At the DFT-r2SCAN level, F diffusing interstitially in orthorhombic titanium disilicide (space group Cmcm, no. 63) (at the highest-energy saddle point for 3D diffusion, F coordinated by 2 Si and 2 Ti) shows a shortest F-Si interatomic distance of 1.90 Å, a shortest F-Ti interatomic distance of 2.06 Å, a separation of the fluorine atom from the closest ideal F-neighboring silicon lattice site of 1.54 Å and a F jump distance of 2.27 Å.